Calculated properties

| compound | symmetry | case | theory | remark | hole mass (harmonic mean over directions) [m_e] |
|---|---|---|---|---|---|
| Li$_{2}$HgGeTe$_{2}$S$_{2}$ | C2 | - | r²SCAN | doubtful | 0.379 |
| ordered Rb$_{0.5}$K$_{0.5}$Cu$_{2}$Cl$_{2}$I | Pm | ε$_{biax}$ = +3% in the (100) plane | r²SCAN | doubtful | 5.385 |
| C$_{7}$H$_{3}$F$_{2}$As | P2$_{1}$/m | at 4 gigapascals | rVV10 | doubtful: the cell isn't fully relaxed | 1.891 |
| C18H4F4N4Se4 | P-1 | - | r2SCAN+D3(BJ) | doubtful | 2.260 |
| CuCd$_{2}$AlTe$_{4}$ | I$\bar{4}$2m | - | LDA | - | 0.176 |
| C$_{18}$H$_{16}$N$_{4}$O$_{2}$ | P$\bar{1}$ | at 4 gigapascals | HSE06+D3(BJ) | doubtful | 2.932 |
| ordered CdSe$_{0.2}$Te$_{0.8}$ | I$\bar{4}$ | [110], [001] shear strain component = +6.75% | r2SCAN+D3(BJ) | - | 0.232 |
| MgGa$_{2}$Te$_{4}$ | Aem2 | - | HLE16 | doubtful | 0.518 |